Calculated properties

beta-Si3N4, Mn_Si defect, charge -2, spin 5/2, about Cs symmetry, nucleus: N with 2 Si at 1.64 Å and 1 Mn at 1.99 Å, 1.99 Å from the atom with the most spin by hybrid DFT (HSE06) -> principal component of A(¹⁴N) with the smallest absolute value 0.46 MHz, ¹⁴N A-tensor eigenvalue of intermediate magnitude 0.87 MHz, principal ¹⁴N hyperfine coupling constant of largest magnitude 2.02 MHz, core polarisation term of the ¹⁴N isotropic HFCC -0.30 MHz
wurtzite GaN [P63mc, #186], Co_i defect, charge +1, spin 1, about C3v symmetry, nucleus: N with 4 Ga at 1.94 to 1.96 Å, 5.55 Å from the atom with the most spin, mean of 3 alike by hybrid DFT (HSE06) -> principal component of A(¹⁴N) with the smallest absolute value 0.43 MHz, ¹⁴N A-tensor eigenvalue of intermediate magnitude 0.43 MHz, principal ¹⁴N hyperfine coupling constant of largest magnitude 0.71 MHz, core polarisation term of the ¹⁴N isotropic HFCC -0.05 MHz